## Cu2PdMg4 (R-3m)
r2SCAN meta-GGA results
DOS at the Fermi level: 0.37 per eV per atom

## WGdRaKO6 (F-43m)
r2SCAN meta-GGA results
calculated bandgap: 2.9 eV

## Sn3S2Br2 (C2/m)
r2SCAN+rVV10 results
heat of formation: -0.6 eV/atom

## Al7ZnEu2 (P4mm)
r2SCAN meta-GGA results
heat of formation: -0.4 eV/atom

## NiCuS4 (C2/c)
HSE06 hybrid DFT results
maximum absolute site-projected moment within Cu spheres: 0.35 μ_B
maximum absolute site-projected moment within Ni spheres: 0.12 μ_B

## ZnHgMg2S4 (I-42m)
r2SCAN shifted to the HSE06 gap results
refractive index at 589 nm (E ⊥ c): 2.38
refractive index at 589 nm for light polarized along c: 2.32

## SnCrSbO6 (P4_2nm)
r2SCAN+U shifted to the HSE06 gap results
refractive index at 589 nm (E ⊥ c): 2.00
refractive index at 589 nm for light polarized along c: 2.12

## In2ZnSc3 (P4/mmm)
r2SCAN meta-GGA results
scandium 3d occupation number per atom: 2.0
DOS-weighted average of E − EF over occupied Sc 3d states: -1.60 eV
zinc 3d occupation number per atom: 9.9
DOS-weighted average of E − EF over occupied Zn 3d states: -7.40 eV
indium 5s occupation number per atom: 1.2
DOS-weighted average of E − EF over occupied In 5s states: -6.03 eV

## C11H13CuN5O4 (P-1)
r2SCAN+rVV10 results
stiffness coefficient c11: 51.9 GPa
stiffness coefficient c12: 13.8 GPa
stiffness coefficient c13: 14.9 GPa
stiffness coefficient c22: 28.7 GPa
stiffness coefficient c23: 16.3 GPa
stiffness coefficient c33: 21.7 GPa

## Al2In4Ba3 (C2/m)
r2SCAN meta-GGA results
stiffness coefficient c11: 59.0 GPa
stiffness coefficient c12: 19.6 GPa
stiffness coefficient c13: 19.7 GPa
stiffness coefficient c22: 79.4 GPa
stiffness coefficient c23: 22.5 GPa
stiffness coefficient c33: 64.6 GPa

## Pd2Ni4Sc2B (P4/mmm)
r2SCAN meta-GGA results
remark: metallic, and in good metals electrons carry most of the heat
K/G: 3.06
compressional wave velocity: 5.58 km/s
transverse speed of sound: 2.66 km/s
vm: 2.99 km/s
Debye temperature (ΘD): 380 K
minimum lattice thermal conductivity: 1.1 W/mK

## AlBiGeO5 (Pbam)
r2SCAN meta-GGA results
stiffness coefficient c11: 246 GPa
stiffness coefficient c12: 119 GPa
stiffness coefficient c13: 104 GPa
stiffness coefficient c22: 333 GPa
stiffness coefficient c23: 137 GPa
stiffness coefficient c33: 324 GPa

## CsBe2VCl8 (R-3)
r2SCAN+U+rVV10 results
calculated bandgap: 1.4 eV

## Co2La3B2N3 (I4/mmm)
r2SCAN meta-GGA results
B quadrupolar coupling magnitude: 1.15 MHz
highest pure quadrupole resonance frequency of boron: 0.577 MHz

## La6TaO12 (R-3)
r2SCAN meta-GGA results
Curie temp.: 79 K
mean-field transition temperature TMF: 114 K
paramagnetic Curie temperature θp: 114 K
bandwidth of the spin-wave dispersion: 715 meV

## Mn2ZnNa2O6 (C2/m)
HSE06 hybrid DFT results
calculated bandgap: 3.4 eV